DFT results

| Compound | Space group | Functional | Result |
|---|---|---|---|
| Zn2P2S6 | C2/m | r²SCAN+rVV10 shifted to the HSE06 gap | RI (long-wavelength limit) 2.49; optical permittivity ε_opt 6.22; refractive index n (λ = 589 nm) 2.61; Δn(λ → ∞) 0.333; 589 nm birefringence 0.393; constringence 17 |
| Cs₃TlIn₂Br₆ | C2/m, #12 | r²SCAN+rVV10 shifted to the HSE06 gap | RI (long-wavelength limit) 1.90; optical permittivity ε_opt 3.62; refractive index n (λ = 589 nm) 1.97; Δn(λ → ∞) 0.023; 589 nm birefringence 0.023; constringence 17 |
| NaTlPb2Br6 | R3 | r²SCAN shifted to the HSE06 gap with spin–orbit coupling | RI (long-wavelength limit) 2.15; optical permittivity ε_opt 4.64; refractive index n (λ = 589 nm) 2.34; Δn(λ → ∞) 0.022; 589 nm birefringence 0.027; photon energy at which the direct absorption coefficient reaches 1 μm⁻¹ 2.40 eV |
| NaCSO₃Cl₃·H₂O | P2₁/c, #14 | r²SCAN+rVV10 shifted to the HSE06 gap | RI (long-wavelength limit) 1.64; optical permittivity ε_opt 2.69; refractive index n (λ = 589 nm) 1.66; Δn(λ → ∞) 0.090; 589 nm birefringence 0.094; constringence 56 |
| La(SH)S | P2₁/m, #11 | r²SCAN shifted to the HSE06 gap | RI (long-wavelength limit) 2.23; optical permittivity ε_opt 4.99; refractive index n (λ = 589 nm) 2.34; Δn(λ → ∞) 0.099; 589 nm birefringence 0.122; constringence 16 |
| BiGaZrO₅ | C2/c, #15 | r²SCAN shifted to the HSE06 gap | RI (long-wavelength limit) 2.19; optical permittivity ε_opt 4.78; refractive index n (λ = 589 nm) 2.27; Δn(λ → ∞) 0.088; 589 nm birefringence 0.088; constringence 20 |
| Sc₂TiO₅ | Cmc2₁, #36 | r²SCAN shifted to the HSE06 gap | RI (long-wavelength limit) 2.01; optical permittivity ε_opt 4.06; refractive index n (λ = 589 nm) 2.06; Δn(λ → ∞) 0.044; 589 nm birefringence 0.046; constringence 31 |
| Cs3Sc2CrTe6 | C2/m | r²SCAN+rVV10 shifted to the HSE06 gap | RI (long-wavelength limit) 2.79; optical permittivity ε_opt 7.79; refractive index n (λ = 589 nm) 3.26; Δn(λ → ∞) 0.270; 589 nm birefringence 0.421; photon energy at which the direct absorption coefficient reaches 1 μm⁻¹ 1.35 eV |
| LiMgCrF₆ | P3̄1c, #163 | r²SCAN+U shifted to the HSE06 gap | RI (long-wavelength limit) 1.48; optical permittivity ε_opt 2.20; refractive index n (λ = 589 nm) 1.49; Δn(λ → ∞) 0.017; 589 nm birefringence 0.018; constringence 79 |
| H₉Si₃N | P1̄, #2 | r²SCAN+rVV10 shifted to the HSE06 gap | RI (long-wavelength limit) 1.65; optical permittivity ε_opt 2.71; refractive index n (λ = 589 nm) 1.67; Δn(λ → ∞) 0.026; 589 nm birefringence 0.027; constringence 42 |
| InVCl₂F | P4/mmm, #123 | r²SCAN+U shifted to the HSE06 gap | RI (long-wavelength limit) 2.06; optical permittivity ε_opt 4.26; refractive index n (λ = 589 nm) 2.16; Δn(λ → ∞) 0.010; 589 nm birefringence 0.014; photon energy at which the direct absorption coefficient reaches 1 μm⁻¹ 2.93 eV |
| CuRh₂O₆ | Pmn2₁, #31 | r²SCAN shifted to the HSE06 gap | RI (long-wavelength limit) 5.60; optical permittivity ε_opt 31.4; refractive index n (λ = 589 nm) 2.81; Δn(λ → ∞) 0.154; 589 nm birefringence 1.075; photon energy at which the direct absorption coefficient reaches 1 μm⁻¹ 0.83 eV |
| Rb₂CaZrSe₄ | P2/m, #10 | r²SCAN+rVV10 shifted to the HSE06 gap | RI (long-wavelength limit) 2.42; optical permittivity ε_opt 5.85; refractive index n (λ = 589 nm) 2.69; Δn(λ → ∞) 0.202; 589 nm birefringence 0.328; photon energy at which the direct absorption coefficient reaches 1 μm⁻¹ 1.77 eV |
| C₂₈H₂₈P₆ | P1̄, #2 | r²SCAN+rVV10 shifted to the HSE06 gap | RI (long-wavelength limit) 1.92; optical permittivity ε_opt 3.69; refractive index n (λ = 589 nm) 1.99; Δn(λ → ∞) 0.194; 589 nm birefringence 0.224; constringence 19 |
| HfNbO₄ | I4₁md, #109 | r²SCAN shifted to the HSE06 gap | RI (long-wavelength limit) 2.25; optical permittivity ε_opt 5.04; refractive index n (λ = 589 nm) 2.28; Δn(λ → ∞) 0.124; 589 nm birefringence 0.345; photon energy at which the direct absorption coefficient reaches 1 μm⁻¹ 1.71 eV |
| Ba2Ca2Sb2O | I4/mmm | r²SCAN+rVV10 shifted to the HSE06 gap | RI (long-wavelength limit) 2.83; optical permittivity ε_opt 8.03; refractive index n (λ = 589 nm) 3.09; Δn(λ → ∞) 0.222; 589 nm birefringence 0.097; photon energy at which the direct absorption coefficient reaches 1 μm⁻¹ 0.96 eV |
| K₃TlCl₄ | I4/mmm, #139 | r²SCAN shifted to the HSE06 gap with spin–orbit coupling | RI (long-wavelength limit) 1.72; optical permittivity ε_opt 2.96; refractive index n (λ = 589 nm) 1.76; Δn(λ → ∞) 0.033; 589 nm birefringence 0.047; constringence 21 |
| PdF₄ | Fdd2, #43 | r²SCAN shifted to the HSE06 gap | RI (long-wavelength limit) 1.99; optical permittivity ε_opt 3.97; refractive index n (λ = 589 nm) 2.10; Δn(λ → ∞) 0.091; 589 nm birefringence 0.136; constringence 9.6 |
| HgAlTeI | P3m1, #156 | r²SCAN+rVV10 shifted to the HSE06 gap | RI (long-wavelength limit) 2.47; optical permittivity ε_opt 6.10; refractive index n (λ = 589 nm) 2.70; Δn(λ → ∞) 0.100; 589 nm birefringence 0.123; photon energy at which the direct absorption coefficient reaches 1 μm⁻¹ 2.72 eV |
| LiTl₂AsF₆ | Fm3̄m, #225 | r²SCAN shifted to the HSE06 gap | RI (long-wavelength limit) 1.86; optical permittivity ε_opt 3.47; refractive index n (λ = 589 nm) 1.90; constringence 31; photon energy at which the direct absorption coefficient reaches 1 μm⁻¹ 5.31 eV; calculated absorption onset energy minus bandgap 0.02 eV |
| CdZrF6 | Fm-3m | r²SCAN shifted to the HSE06 gap | RI (long-wavelength limit) 1.41; optical permittivity ε_opt 2.00; refractive index n (λ = 589 nm) 1.42; constringence 73; photon energy at which the direct absorption coefficient reaches 1 μm⁻¹ 8.87 eV; calculated absorption onset energy minus bandgap 0.67 eV |
| Pb₂CeCl₈ | C2/m, #12 | r²SCAN+rVV10 shifted to the HSE06 gap | RI (long-wavelength limit) 2.04; optical permittivity ε_opt 4.15; refractive index n (λ = 589 nm) 2.18; Δn(λ → ∞) 0.129; 589 nm birefringence 0.164; photon energy at which the direct absorption coefficient reaches 1 μm⁻¹ 2.61 eV |
| BaPaMoO₆ | P3̄1c, #163 | r²SCAN shifted to the HSE06 gap | RI (long-wavelength limit) 2.10; optical permittivity ε_opt 4.43; refractive index n (λ = 589 nm) 1.94; Δn(λ → ∞) 0.228; 589 nm birefringence 0.352; photon energy at which the direct absorption coefficient reaches 1 μm⁻¹ 1.64 eV |
| BiI₂Br | C2/m, #12 | r²SCAN shifted to the HSE06 gap with spin–orbit coupling | RI (long-wavelength limit) 2.60; optical permittivity ε_opt 6.78; refractive index n (λ = 589 nm) 3.28; Δn(λ → ∞) 0.244; 589 nm birefringence 0.705; photon energy at which the direct absorption coefficient reaches 1 μm⁻¹ 2.10 eV |
| HfOS | P213 | r²SCAN shifted to the HSE06 gap | RI (long-wavelength limit) 2.49; optical permittivity ε_opt 6.18; refractive index n (λ = 589 nm) 2.58; constringence 23; photon energy at which the direct absorption coefficient reaches 1 μm⁻¹ 4.78 eV; calculated absorption onset energy minus bandgap 0.77 eV |
| GdY₇O₁₂ | I2₁2₁2₁, #24 | r²SCAN shifted to the HSE06 gap | RI (long-wavelength limit) 1.89; optical permittivity ε_opt 3.59; refractive index n (λ = 589 nm) 1.92; Δn(λ → ∞) 0.000; 589 nm birefringence 0.000; constringence 44 |
| MgTiF₅ | C2/c, #15 | r²SCAN+U shifted to the HSE06 gap | RI (long-wavelength limit) 1.47; optical permittivity ε_opt 2.15; refractive index n (λ = 589 nm) 1.48; Δn(λ → ∞) 0.048; 589 nm birefringence 0.050; constringence 67 |
| BiF₅ | C2/c, #15 | r²SCAN+rVV10 shifted to the HSE06 gap | RI (long-wavelength limit) 1.61; optical permittivity ε_opt 2.60; refractive index n (λ = 589 nm) 1.64; Δn(λ → ∞) 0.106; 589 nm birefringence 0.118; constringence 31 |
| CaZn₂(AsO₄)₂ | P1̄, #2 | r²SCAN shifted to the HSE06 gap | RI (long-wavelength limit) 1.72; optical permittivity ε_opt 2.96; refractive index n (λ = 589 nm) 1.74; Δn(λ → ∞) 0.048; 589 nm birefringence 0.049; constringence 48 |
| Ga₂TaSbO₈ | Cmmm, #65 | r²SCAN shifted to the HSE06 gap | RI (long-wavelength limit) 2.02; optical permittivity ε_opt 4.09; refractive index n (λ = 589 nm) 2.06; Δn(λ → ∞) 0.150; 589 nm birefringence 0.160; constringence 35 |
| scheelite-type NaTcO₄ | - | r²SCAN shifted to the HSE06 gap | RI (long-wavelength limit) 2.05; optical permittivity ε_opt 4.22; refractive index n (λ = 589 nm) 2.13; Δn(λ → ∞) 0.016; 589 nm birefringence 0.013; constringence 19 |
| RbKAs2S4 | C2 | r²SCAN+rVV10 shifted to the HSE06 gap | RI (long-wavelength limit) 2.34; optical permittivity ε_opt 5.47; refractive index n (λ = 589 nm) 2.57; Δn(λ → ∞) 0.818; 589 nm birefringence 1.151; photon energy at which the direct absorption coefficient reaches 1 μm⁻¹ 2.74 eV |